Calculated properties

The (11-20) surface of La2Ni2I (P-6m2) (8.1 Å film) was studied in GGA-PBEsol, where its electronic density of states near the Fermi level (within about 0.2 eV) equals 1.139 states/eV per atom.

cubic Te(001) (Pm-3m, no. 221) (6.4 Å thick film) was studied in r2SCAN meta-GGA, where its electronic density of states near the Fermi level (within about 0.2 eV) equals 0.739 states/eV per atom.